Calculated properties

formula; symmetry; system; functional; average surface energy [J m⁻²]; mean direction-averaged surface stress (tensile positive) [N/m]
Zr3TiZn8; R3m; (01-12) surface, ending in 2 Zr over 2 Zn and, on the other side, ending in 6 Zn over ZrTi; r²SCAN; 1.70; 1.7
Sc4Ir7Si6(110) slab; Im-3m; Sc2IrSi2-terminated, with 2 Ir beneath and, on the other side, terminated by 2 Ir, with 2 Si beneath; r²SCAN; 2.19; 0.7